Simulation summary

Within PBEsol, the band of the O-H stretch of hydrogen-bonded OH bonded to Ge (the higher in wavenumber of 2 such; one mode per cell) at the reacting site before the step Ge-O-H* + Hf(NMe2)4 → Ge-O-Hf(NMe2)3* + HNMe2 (earlier: GeCl4 binds at O-H and loses Cl as HCl, then H2O replaces the grafted group's Cl with OH, releasing HCl (three times)) on α-cristobalite SiO2(101) with a single-silanol density of 4.9 nm⁻² (1.6 nm² cell) (remark: not checked against measurements; rough, from few k-points) is found to have a total in-plane IR intensity per cell (both components added) of 1600 km/mol.